{"compound": "Si₁₋ₓGeₓ (x = 0.375)/Si₁₋ₓGeₓ (x = 0.0625) interface, pseudomorphic on Si(001)", "method": "HSE06 with spin–orbit coupling", "barrier height for electrons going from Si₀.₆₂₅Ge₀.₃₇₅ to Si₀.₉₃₇₅Ge₀.₀₆₂₅ [eV]": -0.109, "barrier height for holes going from Si₀.₆₂₅Ge₀.₃₇₅ to Si₀.₉₃₇₅Ge₀.₀₆₂₅ [eV]": 0.326, "theoretical E_g(Si₀.₆₂₅Ge₀.₃₇₅) [eV]": 0.856, "theoretical E_g(Si₀.₉₃₇₅Ge₀.₀₆₂₅) [eV]": 1.07}
{"compound": "ZnₓCd₁₋ₓSe (x = 0.375)/MgSe interface, pseudomorphic on InP(001)", "method": "HSE06 with spin–orbit coupling", "barrier height for electrons going from Zn₀.₃₇₅Cd₀.₆₂₅Se to MgSe [eV]": 1.04, "barrier height for holes going from Zn₀.₃₇₅Cd₀.₆₂₅Se to MgSe [eV]": 0.863, "theoretical E_g(Zn₀.₃₇₅Cd₀.₆₂₅Se) [eV]": 1.62, "theoretical E_g(MgSe) [eV]": 3.52}
{"compound": "In0.25Ga0.75N/GaN on GaN(0001)", "method": "HSE06 with spin–orbit coupling", "barrier height for electrons going from In₀.₂₅Ga₀.₇₅N to GaN [eV]": 0.656, "theoretical E_g(In₀.₂₅Ga₀.₇₅N) [eV]": 2.30, "theoretical E_g(GaN) [eV]": 3.22}
{"compound": "InₓGa₁₋ₓN (x = 0.3125)/InₓAl₁₋ₓN (x = 0.125) interface, pseudomorphic on ZnO(0001)", "method": "HSE06 with spin–orbit coupling", "barrier height for electrons going from In₀.₃₁₂₅Ga₀.₆₈₇₅N to In₀.₁₂₅Al₀.₈₇₅N [eV]": 1.46, "theoretical E_g(In₀.₃₁₂₅Ga₀.₆₈₇₅N) [eV]": 1.98, "theoretical E_g(In₀.₁₂₅Al₀.₈₇₅N) [eV]": 4.15}
{"compound": "InAs/In₀.₅Al₀.₅As₀.₇₅Sb₀.₂₅ interface, pseudomorphic on InAs₀.₅P₀.₅(001)", "method": "HSE06 with spin–orbit coupling", "barrier height for electrons going from InAs to In₀.₅Al₀.₅As₀.₇₅Sb₀.₂₅ [eV]": 0.718, "barrier height for holes going from InAs to In₀.₅Al₀.₅As₀.₇₅Sb₀.₂₅ [eV]": 0.0587, "theoretical E_g(InAs) [eV]": 0.315, "theoretical E_g(In₀.₅Al₀.₅As₀.₇₅Sb₀.₂₅) [eV]": 1.09}
{"compound": "Si₁₋ₓGeₓ (x = 0.03125)/Si₁₋ₓGeₓ (x = 0.25) interface, pseudomorphic on Si₀.₇₅Ge₀.₂₅(001)", "method": "HSE06 with spin–orbit coupling", "barrier height for electrons going from Si₀.₉₆₈₇₅Ge₀.₀₃₁₂₅ to Si₀.₇₅Ge₀.₂₅ [eV]": 0.181, "barrier height for holes going from Si₀.₉₆₈₇₅Ge₀.₀₃₁₂₅ to Si₀.₇₅Ge₀.₂₅ [eV]": -0.131, "theoretical E_g(Si₀.₉₆₈₇₅Ge₀.₀₃₁₂₅) [eV]": 0.970, "theoretical E_g(Si₀.₇₅Ge₀.₂₅) [eV]": 1.02}
{"compound": "ZnₓCd₁₋ₓTe (x = 0.5)/ZnₓMg₁₋ₓTe (x = 0.125) interface, pseudomorphic on Zn₀.₅Cd₀.₅Te(001)", "method": "HSE06 with spin–orbit coupling", "barrier height for electrons going from Zn₀.₅Cd₀.₅Te to Zn₀.₁₂₅Mg₀.₈₇₅Te [eV]": 0.663, "barrier height for holes going from Zn₀.₅Cd₀.₅Te to Zn₀.₁₂₅Mg₀.₈₇₅Te [eV]": 0.621, "theoretical E_g(Zn₀.₅Cd₀.₅Te) [eV]": 1.56, "theoretical E_g(Zn₀.₁₂₅Mg₀.₈₇₅Te) [eV]": 2.84}
{"compound": "In0.1875Al0.125Ga0.6875As/AlP on GaAs(001)", "method": "HSE06 with spin–orbit coupling", "barrier height for electrons going from In₀.₁₈₇₅Al₀.₁₂₅Ga₀.₆₈₇₅As to AlP [eV]": -0.268, "barrier height for holes going from In₀.₁₈₇₅Al₀.₁₂₅Ga₀.₆₈₇₅As to AlP [eV]": 0.924, "theoretical E_g(In₀.₁₈₇₅Al₀.₁₂₅Ga₀.₆₈₇₅As) [eV]": 1.23, "theoretical E_g(AlP) [eV]": 1.89}
{"compound": "ZnₓCd₁₋ₓSe (x = 0.125)/Zn₀.₂₅Mg₀.₇₅Se₀.₇₅Te₀.₂₅ interface, pseudomorphic on Zn₀.₂₅Cd₀.₇₅Se(001)", "method": "HSE06 with spin–orbit coupling", "barrier height for electrons going from Zn₀.₁₂₅Cd₀.₈₇₅Se to Zn₀.₂₅Mg₀.₇₅Se₀.₇₅Te₀.₂₅ [eV]": 1.03, "barrier height for holes going from Zn₀.₁₂₅Cd₀.₈₇₅Se to Zn₀.₂₅Mg₀.₇₅Se₀.₇₅Te₀.₂₅ [eV]": 0.143, "theoretical E_g(Zn₀.₁₂₅Cd₀.₈₇₅Se) [eV]": 1.44, "theoretical E_g(Zn₀.₂₅Mg₀.₇₅Se₀.₇₅Te₀.₂₅) [eV]": 2.61}
{"compound": "In0.75Ga0.25As0.8125Sb0.1875/In0.125Al0.875As0.25Sb0.75 on InAs(001)", "method": "HSE06 with spin–orbit coupling", "barrier height for electrons going from In₀.₇₅Ga₀.₂₅As₀.₈₁₂₅Sb₀.₁₈₇₅ to In₀.₁₂₅Al₀.₈₇₅As₀.₂₅Sb₀.₇₅ [eV]": 1.21, "barrier height for holes going from In₀.₇₅Ga₀.₂₅As₀.₈₁₂₅Sb₀.₁₈₇₅ to In₀.₁₂₅Al₀.₈₇₅As₀.₂₅Sb₀.₇₅ [eV]": 0.0653, "theoretical E_g(In₀.₇₅Ga₀.₂₅As₀.₈₁₂₅Sb₀.₁₈₇₅) [eV]": 0.164, "theoretical E_g(In₀.₁₂₅Al₀.₈₇₅As₀.₂₅Sb₀.₇₅) [eV]": 1.44}
{"compound": "In₀.₇₅Al₀.₁₈₇₅Ga₀.₀₆₂₅As/In₀.₁₈₇₅Al₀.₈₁₂₅As₀.₂₅Sb₀.₇₅ interface, pseudomorphic on InAs₀.₉₃₇₅Sb₀.₀₆₂₅(001)", "method": "HSE06 with spin–orbit coupling", "barrier height for electrons going from In₀.₇₅Al₀.₁₈₇₅Ga₀.₀₆₂₅As to In₀.₁₈₇₅Al₀.₈₁₂₅As₀.₂₅Sb₀.₇₅ [eV]": 1.12, "barrier height for holes going from In₀.₇₅Al₀.₁₈₇₅Ga₀.₀₆₂₅As to In₀.₁₈₇₅Al₀.₈₁₂₅As₀.₂₅Sb₀.₇₅ [eV]": -0.170, "theoretical E_g(In₀.₇₅Al₀.₁₈₇₅Ga₀.₀₆₂₅As) [eV]": 0.506, "theoretical E_g(In₀.₁₈₇₅Al₀.₈₁₂₅As₀.₂₅Sb₀.₇₅) [eV]": 1.46}
{"compound": "InAs0.9375P0.0625/In0.375Al0.625As on InAs0.5P0.5(001)", "method": "HSE06 with spin–orbit coupling", "barrier height for electrons going from InAs₀.₉₃₇₅P₀.₀₆₂₅ to In₀.₃₇₅Al₀.₆₂₅As [eV]": 0.787, "barrier height for holes going from InAs₀.₉₃₇₅P₀.₀₆₂₅ to In₀.₃₇₅Al₀.₆₂₅As [eV]": 0.237, "theoretical E_g(InAs₀.₉₃₇₅P₀.₀₆₂₅) [eV]": 0.375, "theoretical E_g(In₀.₃₇₅Al₀.₆₂₅As) [eV]": 1.40}
{"compound": "Hg0.6875Zn0.3125Te/Hg0.5625Mg0.4375Te on CdTe(110)", "method": "HSE06 with spin–orbit coupling", "barrier height for electrons going from Hg₀.₆₈₇₅Zn₀.₃₁₂₅Te to Hg₀.₅₆₂₅Mg₀.₄₃₇₅Te [eV]": 0.481, "barrier height for holes going from Hg₀.₆₈₇₅Zn₀.₃₁₂₅Te to Hg₀.₅₆₂₅Mg₀.₄₃₇₅Te [eV]": 0.356, "theoretical E_g(Hg₀.₆₈₇₅Zn₀.₃₁₂₅Te) [eV]": 0.124, "theoretical E_g(Hg₀.₅₆₂₅Mg₀.₄₃₇₅Te) [eV]": 0.961}
{"compound": "InAs/In₀.₁₈₇₅Al₀.₈₁₂₅As₀.₄₃₇₅Sb₀.₅₆₂₅ interface, pseudomorphic on In₀.₇₅Al₀.₂₅As(001)", "method": "HSE06 with spin–orbit coupling", "barrier height for electrons going from InAs to In₀.₁₈₇₅Al₀.₈₁₂₅As₀.₄₃₇₅Sb₀.₅₆₂₅ [eV]": 1.23, "barrier height for holes going from InAs to In₀.₁₈₇₅Al₀.₈₁₂₅As₀.₄₃₇₅Sb₀.₅₆₂₅ [eV]": -0.0377, "theoretical E_g(InAs) [eV]": 0.316, "theoretical E_g(In₀.₁₈₇₅Al₀.₈₁₂₅As₀.₄₃₇₅Sb₀.₅₆₂₅) [eV]": 1.51}
{"compound": "In0.1875Ga0.8125P/ZnS0.8125Te0.1875 on In0.125Ga0.875P(110)", "method": "HSE06 with spin–orbit coupling", "remark": "this method failed a lab check: barrier for electrons", "barrier height for electrons going from In₀.₁₈₇₅Ga₀.₈₁₂₅P to ZnS₀.₈₁₂₅Te₀.₁₈₇₅ [eV]": -0.0644}
{"compound": "In₀.₅Ga₀.₅As₀.₉₃₇₅Sb₀.₀₆₂₅/In₀.₂₅Al₀.₇₅As₀.₆₂₅Sb₀.₃₇₅ interface, pseudomorphic on InP(001)", "method": "HSE06 with spin–orbit coupling", "barrier height for electrons going from In₀.₅Ga₀.₅As₀.₉₃₇₅Sb₀.₀₆₂₅ to In₀.₂₅Al₀.₇₅As₀.₆₂₅Sb₀.₃₇₅ [eV]": 0.956, "barrier height for holes going from In₀.₅Ga₀.₅As₀.₉₃₇₅Sb₀.₀₆₂₅ to In₀.₂₅Al₀.₇₅As₀.₆₂₅Sb₀.₃₇₅ [eV]": -0.0226, "theoretical E_g(In₀.₅Ga₀.₅As₀.₉₃₇₅Sb₀.₀₆₂₅) [eV]": 0.562, "theoretical E_g(In₀.₂₅Al₀.₇₅As₀.₆₂₅Sb₀.₃₇₅) [eV]": 1.50}
{"compound": "In₀.₅₆₂₅Al₀.₁₂₅Ga₀.₃₁₂₅As/AlAs₁₋ₓSbₓ (x = 0.5) interface, pseudomorphic on InP(001)", "method": "HSE06 with spin–orbit coupling", "barrier height for electrons going from In₀.₅₆₂₅Al₀.₁₂₅Ga₀.₃₁₂₅As to AlAs₀.₅Sb₀.₅ [eV]": 0.811, "barrier height for holes going from In₀.₅₆₂₅Al₀.₁₂₅Ga₀.₃₁₂₅As to AlAs₀.₅Sb₀.₅ [eV]": -0.0156, "theoretical E_g(In₀.₅₆₂₅Al₀.₁₂₅Ga₀.₃₁₂₅As) [eV]": 0.771, "theoretical E_g(AlAs₀.₅Sb₀.₅) [eV]": 1.57}
{"compound": "Zn0.1875Cd0.8125Te/MgTe on Zn0.125Cd0.875Te(001)", "method": "HSE06 with spin–orbit coupling", "barrier height for electrons going from Zn₀.₁₈₇₅Cd₀.₈₁₂₅Te to MgTe [eV]": 0.957, "barrier height for holes going from Zn₀.₁₈₇₅Cd₀.₈₁₂₅Te to MgTe [eV]": 0.701, "theoretical E_g(Zn₀.₁₈₇₅Cd₀.₈₁₂₅Te) [eV]": 1.33, "theoretical E_g(MgTe) [eV]": 2.99}
{"compound": "In₀.₅₆₂₅Al₀.₂₅Ga₀.₁₈₇₅As/GaAs₁₋ₓSbₓ (x = 0.9375) interface, pseudomorphic on InP(001)", "method": "HSE06 with spin–orbit coupling", "barrier height for electrons going from In₀.₅₆₂₅Al₀.₂₅Ga₀.₁₈₇₅As to GaAs₀.₀₆₂₅Sb₀.₉₃₇₅ [eV]": 0.633, "barrier height for holes going from In₀.₅₆₂₅Al₀.₂₅Ga₀.₁₈₇₅As to GaAs₀.₀₆₂₅Sb₀.₉₃₇₅ [eV]": -0.926, "theoretical E_g(In₀.₅₆₂₅Al₀.₂₅Ga₀.₁₈₇₅As) [eV]": 0.981, "theoretical E_g(GaAs₀.₀₆₂₅Sb₀.₉₃₇₅) [eV]": 0.688}
{"compound": "InAs/AlAs₁₋ₓSbₓ (x = 0.0625) interface, pseudomorphic on InP(001)", "method": "HSE06 with spin–orbit coupling", "barrier height for electrons going from InAs to AlAs₀.₉₃₇₅Sb₀.₀₆₂₅ [eV]": 0.803, "barrier height for holes going from InAs to AlAs₀.₉₃₇₅Sb₀.₀₆₂₅ [eV]": 0.437, "theoretical E_g(InAs) [eV]": 0.319, "theoretical E_g(AlAs₀.₉₃₇₅Sb₀.₀₆₂₅) [eV]": 1.56}
{"compound": "Zn0.9375Mg0.0625Se/In0.4375Al0.375Ga0.1875P on GaAs(110)", "method": "HSE06 with spin–orbit coupling", "remark": "this method failed a lab check: barrier for electrons", "barrier height for electrons going from Zn₀.₉₃₇₅Mg₀.₀₆₂₅Se to In₀.₄₃₇₅Al₀.₃₇₅Ga₀.₁₈₇₅P [eV]": 0.152}
{"compound": "GaAs₁₋ₓSbₓ (x = 0.75)/AlAs interface, pseudomorphic on AlAs₀.₇₇Sb₀.₂₃(001)", "method": "HSE06 with spin–orbit coupling", "barrier height for electrons going from GaAs₀.₂₅Sb₀.₇₅ to AlAs [eV]": -0.174, "barrier height for holes going from GaAs₀.₂₅Sb₀.₇₅ to AlAs [eV]": 1.29, "theoretical E_g(GaAs₀.₂₅Sb₀.₇₅) [eV]": 0.697, "theoretical E_g(AlAs) [eV]": 1.81}
{"compound": "GaAs₁₋ₓSbₓ (x = 0.5)/AlAs interface, pseudomorphic on In₀.₀₁₂₅Al₀.₉₈₇₅As(001)", "method": "HSE06 with spin–orbit coupling", "barrier height for electrons going from GaAs₀.₅Sb₀.₅ to AlAs [eV]": -0.116, "barrier height for holes going from GaAs₀.₅Sb₀.₅ to AlAs [eV]": 1.24, "theoretical E_g(GaAs₀.₅Sb₀.₅) [eV]": 0.863, "theoretical E_g(AlAs) [eV]": 1.98}
{"compound": "InₓGa₁₋ₓAs (x = 0.3125)/InₓAl₁₋ₓAs (x = 0.3125) interface, pseudomorphic on In₀.₂₅Al₀.₇₅As(001)", "method": "HSE06 with spin–orbit coupling", "barrier height for electrons going from In₀.₃₁₂₅Ga₀.₆₈₇₅As to In₀.₃₁₂₅Al₀.₆₈₇₅As [eV]": 0.749, "barrier height for holes going from In₀.₃₁₂₅Ga₀.₆₈₇₅As to In₀.₃₁₂₅Al₀.₆₈₇₅As [eV]": 0.346, "theoretical E_g(In₀.₃₁₂₅Ga₀.₆₈₇₅As) [eV]": 0.801, "theoretical E_g(In₀.₃₁₂₅Al₀.₆₈₇₅As) [eV]": 1.90}
{"compound": "In0.4375Ga0.5625As0.9375Sb0.0625/Al0.6875Ga0.3125As0.3125Sb0.6875 on InP(001)", "method": "HSE06 with spin–orbit coupling", "barrier height for electrons going from In₀.₄₃₇₅Ga₀.₅₆₂₅As₀.₉₃₇₅Sb₀.₀₆₂₅ to Al₀.₆₈₇₅Ga₀.₃₁₂₅As₀.₃₁₂₅Sb₀.₆₈₇₅ [eV]": 0.968, "barrier height for holes going from In₀.₄₃₇₅Ga₀.₅₆₂₅As₀.₉₃₇₅Sb₀.₀₆₂₅ to Al₀.₆₈₇₅Ga₀.₃₁₂₅As₀.₃₁₂₅Sb₀.₆₈₇₅ [eV]": -0.212, "theoretical E_g(In₀.₄₃₇₅Ga₀.₅₆₂₅As₀.₉₃₇₅Sb₀.₀₆₂₅) [eV]": 0.539, "theoretical E_g(Al₀.₆₈₇₅Ga₀.₃₁₂₅As₀.₃₁₂₅Sb₀.₆₈₇₅) [eV]": 1.29}
{"compound": "GaP₁₋ₓSbₓ (x = 0.6875)/InₓAl₁₋ₓP (x = 0.0625) interface, pseudomorphic on In₀.₀₈₁₅Ga₀.₉₁₈₅As(110)", "method": "HSE06 with spin–orbit coupling", "barrier height for electrons going from GaP₀.₃₁₂₅Sb₀.₆₈₇₅ to In₀.₀₆₂₅Al₀.₉₃₇₅P [eV]": -0.118, "barrier height for holes going from GaP₀.₃₁₂₅Sb₀.₆₈₇₅ to In₀.₀₆₂₅Al₀.₉₃₇₅P [eV]": 1.62, "theoretical E_g(In₀.₀₆₂₅Al₀.₉₃₇₅P) [eV]": 2.01}
{"compound": "Ge/Si0.6875Ge0.3125 on Si0.5Ge0.5(001)", "method": "HSE06 with spin–orbit coupling", "barrier height for electrons going from Ge to Si₀.₆₈₇₅Ge₀.₃₁₂₅ [eV]": -0.421, "barrier height for holes going from Ge to Si₀.₆₈₇₅Ge₀.₃₁₂₅ [eV]": 0.633, "theoretical E_g(Ge) [eV]": 0.681, "theoretical E_g(Si₀.₆₈₇₅Ge₀.₃₁₂₅) [eV]": 0.893}
{"compound": "GaAs0.9375P0.0625/In0.5Al0.5As0.75P0.25 on GaAs(001)", "method": "HSE06 with spin–orbit coupling", "barrier height for electrons going from GaAs₀.₉₃₇₅P₀.₀₆₂₅ to In₀.₅Al₀.₅As₀.₇₅P₀.₂₅ [eV]": 0.169, "barrier height for holes going from GaAs₀.₉₃₇₅P₀.₀₆₂₅ to In₀.₅Al₀.₅As₀.₇₅P₀.₂₅ [eV]": 0.229, "theoretical E_g(GaAs₀.₉₃₇₅P₀.₀₆₂₅) [eV]": 1.35, "theoretical E_g(In₀.₅Al₀.₅As₀.₇₅P₀.₂₅) [eV]": 1.75}
{"compound": "In₀.₇₅Al₀.₁₈₇₅Ga₀.₀₆₂₅As/InₓGa₁₋ₓSb (x = 0.1875) interface, pseudomorphic on In₀.₇₅Al₀.₂₅As(110)", "method": "HSE06 with spin–orbit coupling", "barrier height for electrons going from In₀.₇₅Al₀.₁₈₇₅Ga₀.₀₆₂₅As to In₀.₁₈₇₅Ga₀.₈₁₂₅Sb [eV]": 0.584, "barrier height for holes going from In₀.₇₅Al₀.₁₈₇₅Ga₀.₀₆₂₅As to In₀.₁₈₇₅Ga₀.₈₁₂₅Sb [eV]": -0.935, "theoretical E_g(In₀.₇₅Al₀.₁₈₇₅Ga₀.₀₆₂₅As) [eV]": 0.733, "theoretical E_g(In₀.₁₈₇₅Ga₀.₈₁₂₅Sb) [eV]": 0.382}
{"compound": "Si₁₋ₓGeₓ (x = 0.1875)/Si₁₋ₓSnₓ (x = 0.09375) interface, pseudomorphic on Si(001)", "method": "HSE06 with spin–orbit coupling", "barrier height for electrons going from Si₀.₈₁₂₅Ge₀.₁₈₇₅ to Si₀.₉₀₆₂₅Sn₀.₀₉₃₇₅ [eV]": -0.0855, "barrier height for holes going from Si₀.₈₁₂₅Ge₀.₁₈₇₅ to Si₀.₉₀₆₂₅Sn₀.₀₉₃₇₅ [eV]": -0.202, "theoretical E_g(Si₀.₈₁₂₅Ge₀.₁₈₇₅) [eV]": 0.980, "theoretical E_g(Si₀.₉₀₆₂₅Sn₀.₀₉₃₇₅) [eV]": 0.693}
{"compound": "In₀.₅Al₀.₁₂₅Ga₀.₃₇₅As/AlAs₁₋ₓSbₓ (x = 0.4375) interface, pseudomorphic on InP(001)", "method": "HSE06 with spin–orbit coupling", "barrier height for electrons going from In₀.₅Al₀.₁₂₅Ga₀.₃₇₅As to AlAs₀.₅₆₂₅Sb₀.₄₃₇₅ [eV]": 0.727, "barrier height for holes going from In₀.₅Al₀.₁₂₅Ga₀.₃₇₅As to AlAs₀.₅₆₂₅Sb₀.₄₃₇₅ [eV]": 0.00122, "theoretical E_g(In₀.₅Al₀.₁₂₅Ga₀.₃₇₅As) [eV]": 0.825, "theoretical E_g(AlAs₀.₅₆₂₅Sb₀.₄₃₇₅) [eV]": 1.55}
{"compound": "ZnₓCd₁₋ₓSe (x = 0.0625)/MgSe interface, pseudomorphic on Zn₀.₃₇₅Cd₀.₆₂₅Se(001)", "method": "HSE06 with spin–orbit coupling", "barrier height for electrons going from Zn₀.₀₆₂₅Cd₀.₉₃₇₅Se to MgSe [eV]": 1.25, "barrier height for holes going from Zn₀.₀₆₂₅Cd₀.₉₃₇₅Se to MgSe [eV]": 0.891, "theoretical E_g(Zn₀.₀₆₂₅Cd₀.₉₃₇₅Se) [eV]": 1.38, "theoretical E_g(MgSe) [eV]": 3.52}